PtRu (space group P4/mmm)
functional: HSE06
calculated band-gap energy: 0.00 eV